At the HISS level, H_i in a-Ga-Sn-Zn-O (Ga:Sn:Zn = 1:2:4) (remark: a learned potential made the glass; not checked against measurements) shows a site-to-site variation (standard deviation) of the +1/-1 defect level of 0.26 eV, a std. dev. of ε(+1/-1) across sites, each charge state taken after any hop to lower energy of 0.26 eV and a site-to-site spread (1σ) in the (+1/-1) defect level with only the hydride included in charge state -1 of 0.18 eV.
According to one-shot HSE06 on r²SCAN+rVV10 orbitals and geometries, an unsupported (110) nanosheet comprising 8 cationic layers of m-Hf$_{0.5}$Zr$_{0.5}$O$_2$ (P21/c) (1 × (2 N replacing 3 O) per 38 Å² on each of the two faces, Hf planes alternating with Zr planes) (remark: not checked against measurements; the k-mesh can miss a band edge) has an ionization energy (IE) on the side with the higher vacuum energy of 5.68 eV, an ionization potential (IP) at the face with the lower vacuum level of 5.37 eV, an electron affinity of the surface with the higher vacuum level of 1.72 eV, a depth of the conduction band minimum below the lower of the two surface vacuum levels of 1.41 eV and a theoretical band gap (counting any surface states) of 3.96 eV.
According to DD-PBE0 on HSE06 geometries, the O self-interstitial next to the O self-interstitial (O$_\text{i}$–O$_\text{i}$) in cubic Y$_2$O$_3$ (charge -1, spin 1/2, about C1 symmetry, nucleus: O with 1 O at 1.46 Å and 3 Y at 2.21 to 2.39 Å, part of the defect, 5.63 Å from the atom with the most spin) (remark: this charge is never the stable one) has a ¹⁷O isotropic hyperfine coupling constant of -0.03 MHz, an anisotropic ¹⁷O hyperfine coupling constant b (A∥ = a + 2b) of -0.15 MHz, an oxygen-17 quadrupole coupling constant (QCC) of -18.4 MHz and a net spin within the atom's Voronoi cell of 0.000 electrons.
At the r2SCAN level, As on Ga's site next to C on As's site in zinc-blende GaAs in F-43m (in its lowest form at each charge) shows an acceptor ionization energy (0/-1) of 0.75 eV, a pressure derivative of the (0/-1) level position above the valence-band maximum of 25 meV/GPa and a shift per unit pressure of the (0/-1) trap depth measured from the conduction band edge, E$_C$ − E$_T$ of 86 meV/GPa.
According to PBEsol ΔSCF on r²SCAN+rVV10 geometries, a Ga atom (in C4H11GaN2; bonded to 2 N, and to 2 O of the surface) of the adsorbed product of the step O-Ga(NMe2)2* + H → O-Ga(NMe2)(NMeCH2)* + H2 (earlier: Ga(NMe2)3 monomer binds at O-H and loses NMe2 as HNMe2) on hydroxylated α-cristobalite SiO$_2$(101) (single silanols, 4.9 OH/nm²) (adsorbed at a surface density of 0.61 × 10¹⁴ per cm²) (remark: its lab check passed, but had no case like this; its calibration, in a metal, may not carry over; the product may have lower forms) has an E$_B$(Ga 2p3/2) (adsorbate-free surface E$_{vac}$ = 0, calibrated to one experimental line) of 1123.47 eV.
At the DD-PBE0 on HSE06 geometries level, Re on the Ga site (ReGa) in ZnGaInO$_4$ in No. 10 (Ga and Zn ordered in rows, charge +2, spin 1, about Cs symmetry, nucleus: Ga with 4 O at 1.85 to 1.91 Å, 3.26 Å from the atom with the most spin) shows a ⁶⁹Ga quadrupole coupling constant of 11.6 MHz and a net spin within the atom's Voronoi cell of 0.008 electrons.
According to r²SCAN ΔSCF on r²SCAN+rVV10 geometries, a C atom (bonded to 3 H and N; one of 4 alike) of intact adsorbed Hf(NEtMe)4 on bare C54-TiSi2(001) (coverage 0.64 per nm²) (remark: not checked against measurements; the thin slab distorts; the surface is metastable, as it has a lower form) has a core-level C 1s binding-energy shift (relative to C bonded to 3 H and N in gaseous Hf(NEtMe)4, a mean over 4 such atoms, after adding the adsorbate-free surface's work function) of -1.43 eV, an initial-state part of the C 1s shift (relative to C bonded to 3 H and N in gaseous Hf(NEtMe)4, a mean over 4 such atoms, after adding the adsorbate-free surface's work function) of 0.51 eV and a final-state (screening) part of the C 1s shift (relative to C bonded to 3 H and N in gaseous Hf(NEtMe)4, a mean over 4 such atoms, after adding the adsorbate-free surface's work function) of -1.94 eV.
At the r²SCAN+rVV10 level, the non-polar Pbcn phase of Hf$_{0.5}$Zr$_{0.5}$O$_2$ with 12.5% of the cations replaced by Sc and 6.25% by Mo (fully relaxed, single Hf$_{13}$Zr$_{13}$Sc$_4$Mo$_2$O$_{64}$ SQS) shows an average effective coordination number of Mo of 5.0, an average bond distance of Mo to its bonded neighbors of 1.874 Å, an average effective coordination number of O of 2.8 and an average bond distance of O to its bonded neighbors of 2.059 Å.
At the optB86b-vdW on r²SCAN geometries level, solute Cu atoms in NbSi$_2$ in No. 180 (chemical potentials bounded by the elemental phases or spontaneous vacancy formation, competing compounds not considered) (remark: the same calculation in r2SCAN missed its lab check; this route is in doubt) shows an activation energy for Nb-vacancy-mediated diffusion at equilibrium under Nb-rich conditions, referenced to the most stable site of 10.76 eV and an equilibrium E$_a$ for Nb-vacancy-assisted diffusion from the ground-state site, Si-rich of 6.77 eV.
According to r²SCAN+rVV10, a 4-atom Mo cluster on bare IrO2(110) (lowest form found, unreacted with the surface) (remark: this method missed its lab check; may include a change of the surface itself; rests on an intact structure that is metastable against reacting with the surface; the thin slab distorts) has a binding energy per atom relative to isolated adatoms (positive = bound) of 0.32 eV, a per-atom energy with the bulk metal as zero of 0.59 eV, an average binding energy per atom of the supported cluster, free-atom reference (positive = bound) of 5.40 eV and an energy cost of dividing into two surface-bound clusters with 2 and 2 atoms of -0.20 eV.
At the LC-ωPBE-D3(BJ)/SMD//B3LYP-D4 level, the aqueous cleavage of the Ge-N bond of GeF3-NH2 (a cluster model of the oxidised surface of a nitride of Ge) by acid hydrolysis with H3O⁺ (3 further explicit waters, etchant at 1 mol/L, associative path) (remark: this method missed its lab check) shows a free energy of activation ΔG$_{act}$ (25 °C, max. rise from reactants or any prior minimum) of 104.5 kJ mol⁻¹ and a log10 k (Eyring, per bond, k in s⁻¹, 25 °C, 1 M etchant) of -5.5.
According to HSE06, the C interstitial (C$_\text{i}$) in B1 PbS (remark: a lower state may be missing; spin-orbit coupling matters here, and is left out; a charge may not be stable; this method missed its lab check) has a (+4/+3) level relative to the valence band maximum of 0.29 eV, a (+4/+3) level's depth below the conduction band minimum of 0.52 eV, an acceptor ionization energy (0/-1) of 0.62 eV, a (0/-1) level's depth below the conduction band minimum of 0.18 eV, a (-1/-2) level relative to the valence band maximum of 0.64 eV and a (-1/-2) level's depth below the conduction band minimum of 0.17 eV.
According to RPBE at r²SCAN's lattice, the N self-interstitial next to the N self-interstitial (N$_\text{i}$–N$_\text{i}$) in AlN (charge +1, C1 symmetry, local vibrational mode: the 2nd highest of 3, shared by the defect's N and N) has a wave number within the harmonic approximation of 1196 cm⁻¹.
According to transition-state theory on r²SCAN+rVV10, the reaction Se-Se + HBr → Se-Br + H-Se of one molecule with one Se-Se bond in GeSe$_2$ glass (chosen typical bond 2.34 Å, attacked Se 1×Se + 1×Ge, leaving Se 1×Se + 1×Ge at 102° to the bond) (remark: not checked against measurements; a learned potential made the glass; the highest of 2 saddles; the attacked bond doesn't fully break; no tunnelling or back reaction) has a log₁₀(k$_0$/s⁻¹) at 25 °C, with the zero-point term absorbed into the prefactor k$_0$ of 13.0, a log10(k/s⁻¹) at 400 °C, with the molecule already next to the bond of -0.1, a log10 of the reaction rate per bond in s⁻¹ at 400 °C, in equilibrium with the gas at 1 bar of -3.8, a log₁₀(k$_0$/s⁻¹) at 400 °C, with the zero-point term absorbed into the prefactor k$_0$ of 13.1, a log10(k/s⁻¹) at 900 °C, with the molecule already next to the bond of 5.5 and a log10 of the reaction rate per bond in s⁻¹ at 900 °C, in equilibrium with the gas at 1 bar of 0.6.
According to rev-vdW-DF2, CH$_2$C* → CH$_2$* + C* on Rh(100) (remark: further bonds break past the saddle) has a breaking C–C bond length in the transition state of 1.79 Å, a modulus of the imaginary harmonic frequency of the transition structure on a rigid slab of 461 cm⁻¹, a total net Bader charge of the adsorbed species in the TS geometry of -0.55 e and a zero-point energy correction to the forward activation energy of -0.09 eV.
At the rev-vdW-DF2 level, Ru(EtCp)2 adsorbed on Ru(10-15) precovered with 5.9 O per nm² (slab cell with a surface area of 1.69 nm²) (remark: this method missed its lab check on clean surfaces; the layer rearranges into a higher form than its reference, and a lower one may exist; an adsorbate's ring lies on the surface, and has nearly left its metal; an adsorbed state may be short-lived; the search may have missed a lower arrangement of the layer) shows an energy of adsorption (negative = exothermic) of -2.08 eV and a change in adsorbate binding energy from the clean surface (positive = weakened, negative = strengthened) of 0.99 eV.